* O vacancy near the interface of amorphous SiO2 on monolayer MoS2, d = 6.5 Å from interface 2 into a-SiO2, local coordination 2 × Si: HISS (remark: one site in one model; one charge is only metastable; includes a wider rearrangement of the stack; the same calculation in HSE06 missed its lab check) ε(+2/0) − E_VBM (monolayer MoS2) -0.57 eV
* O vacancy near the interface of amorphous Al2O3 on monolayer MoS2, distance from interface 1 into the amorphous Al2O3: 1.5 Å: TASK (remark: one site in one model; one charge is only metastable; includes a wider rearrangement of the stack; a lower structure may be missing; the same calculation in HSE06 missed its lab check) ε(+2/+1) − E_VBM (monolayer MoS2) 4.24 eV, ε(+2/0) − E_VBM (monolayer MoS2) 3.15 eV